r2SCAN meta-GGA predicts that O₉Ru₂Sr₃ (space group P-1) has an effective electron mass in the a direction of 7.5 mₑ and an effective electron mass along a direction 9° from [010] of 12 mₑ.
r2SCAN meta-GGA predicts that CsS₈V₄ (space group C2) has an effective electron mass in the b direction of 0.62 mₑ, an effective electron mass in the a direction of 2.6 mₑ and an effective mass of electrons along the ab-plane normal of 36 mₑ.
r2SCAN meta-GGA predicts that B₂BiCaO₆ (space group R-3) has an effective mass of electrons in the (001) plane of 1.4 mₑ.
r2SCAN meta-GGA predicts that Cs2AgF6 (space group I4/mmm) has an effective mass of electrons in the (001) plane of 4.4 mₑ and an electron effective mass m_e* along the c direction of 36 mₑ.